Simulation summary

Ni-for-Sc substitution at the Σ3 (112)[1-10] STGB of L1_2 Al<sub>3</sub>Sc, substitutional at the most open Sc site, one solute per 1.64 nm² by r2SCAN (remark: not checked against measurements; the solute relaxes over 1 Å off that site) -> segregation energy from a substitutional site in bulk Al3Sc (negative if bound) -1.03 eV
Cu in place of Sc at the Al<sub>3</sub>Sc(111) / TaN(0001) (WC-type, Ta-terminated) coincidence interface, 1 solute per 0.87 nm², 1:4 surface unit cell match, twist angle 0°, TaN strain -1.6% and -1.6% by r2SCAN (remark: not checked against measurements; an idealized interface, with no sites tried inside the TaN) -> segregation energy from a substitutional site in bulk Al3Sc (negative if bound) (most stable site) -0.62 eV